Formula  Space group  Case  Method  Remark  ⁸⁹Y isotropic hyperfine coupling constant [MHz]  Axial component b of the ⁸⁹Y hyperfine tensor (where A∥ = a + 2b) [MHz]
cubic Y2O3  -  Y-site Co, charge -2, spin 1, on the Y site with 6 O at a mean 2.28 Å, about C1 symmetry, nucleus: Y with 6 O at 2.21 to 2.36 Å, 3.26 Å from the atom with the most spin  HSE06  hardly checked against measurements for such a metal; the isotropic part lacks core polarization  3.62  0.45
hexagonal La2O3  P-3m1  La-site Y, charge +1, spin 1/2, about C1 symmetry, nucleus: Y with 7 O at 2.19 to 2.92 Å, part of the defect, 2.92 Å from the atom with the most spin  DD-PBE0 on HSE06 geometries  the isotropic part lacks core polarization  5.60  -0.33
HfZrO4  Pc  Zr-site Y adjacent to O-site C, polar orthorhombic phase, Hf and Zr in alternate (001) planes, charge +2, spin 1/2, on the O site with 2 Hf and 2 Zr at a mean 2.19 Å, about C1 symmetry, nucleus: Y with 7 O at 2.11 to 2.82 Å, part of the defect, 3.3 Å from the atom with the most spin  DD-PBE0 on HSE06 geometries  the isotropic part lacks core polarization  0.41  -0.06
baddeleyite (ZrO2)  -  Zr-site Y adjacent to Zr-site Hf, charge +1, spin 1, about C1 symmetry, nucleus: Y with 7 O at 2.17 to 2.37 Å, part of the defect, 2.37 Å from the atom with the most spin  HSE06  the isotropic part lacks core polarization  2.59  -0.22